a-InGaZnO4 (cooling rate 3 K/ps), interstitial H (charge 0; as H on metal; nearest metals Zn at 1.8 Å, Ga at 2.7 Å, Zn at 2.8 Å, Ga at 3.1 Å and Ga at 3.2 Å) / LAK on r2SCAN geometries (remark: not checked against measurements; a learned potential made the glass; this form is never the stable one in HSE06) / standard deviation of the whole ESR pattern from In, Ga and H hyperfine splittings: 20.9 mT / standard deviation of the whole ESR pattern from In, Ga and H hyperfine splittings (without the nucleus that adds most): 3.1 mT / participation ratio of the spin (as a share of a cell of about 170 atoms): 0.025